Formula, Symmetry, Case, Functional, Remark, Result
Cs₂GeBr₃Cl₂I, "Cm, No. 8", -, PBEsol, -, formation energy -1.32 eV/atom
Cd₂CuP₂O₈, "P-1, No. 2", "(001) slab, film 6.5 angstroms in thickness", PBEsol, -, surface energy 0.34 J/m2
strontium iron aluminum oxide (Sr₂FeAlO₆), "P4/mmm, No. 123", -, PBEsol, -, lattice constant a 3.765 Å; lattice constant c 7.586 Å
La-Au-Cu-Ga compound La₂Au₄CuGa₃, "P-4m2, No. 115", "Pd_Au (site 3 of 3), Pd doping level: 25%", rSCAN, -, density of states within about 0.4 eV of the Fermi level 0.548 states/eV per atom
lanthanum lead iodide (La₂PbI₂), "P-3m1, No. 164", "V_I[0], 35-site supercell", r2SCAN+D3(BJ), -, mean outward shift of the defect site's first shell of neighbours 0.139 Å; largest shift of a host atom 0.140 Å
K₃F₂Br, "Immm, No. 71", "(100) slab, film 6.4 angstroms in thickness", r2SCAN+SOC, -, electron affinity 1.04 eV
Fe-Ir compound FeIr₂, "C2/m, No. 12", "(100) slab, film 9.3 angstroms in thickness", r²SCAN, not the ground state, magnetic moment 1.21 μB/atom
AsNbO₄, "Pc, No. 7", -, HISS, -, computed widest gap near the Fermi level 3.740 eV; computed gap between filled and empty levels 3.740 eV
zirconium telluride (Zr₅Te₆), "P-3m1, No. 164", "Nb_Zr (site 1 of 4), 1 out of 15", r²SCAN, -, density of states within about 0.4 eV of the Fermi level 0.599 states/eV per atom
TeAsI, "C2/m, No. 12", "Sb_As, 1 out of 12", HSE06+D3(BJ), -, substitution energy -0.35 eV
Hf6CuTe2, P-62m, "(10-10) surface, 19.5 Å film", vdW-DF3-opt1, -, density of states within about 0.2 eV of the Fermi level 0.888 states/eV per atom
palladium tin silicide (Pd₆Sn₂Si), "P-62m, No. 189", -, PET-MAD-S 1.6 (machine-learned potential), -, bulk modulus 136 GPa
Sc-W-Al compound ScW₂Al₄, "I4/mmm, No. 139", -, r²SCAN, -, lattice constant a 6.603 Å; lattice constant c 5.292 Å
scandium osmium chloride (Sc₄OsCl₄), "C2/c, No. 15", "(110) slab, film 15.9 angstroms in thickness", HSE06, -, ionization potential 3.74 eV
FeCo4Pt5, Pmmm, "neutral H interstitial, 40-atom cell", r²SCAN, -, density of states within about 0.4 eV of the Fermi level 0.715 states/eV per atom; spin polarisation near the Fermi level -59.43 %; net spin moment of the cell 53.25 μB; largest spin moment on one atom 3.338 μB
Sc2MnNiO6, P21/c, "(010) surface, 5.3 Å film", HSE06, not the ground state, ionization potential 6.91 eV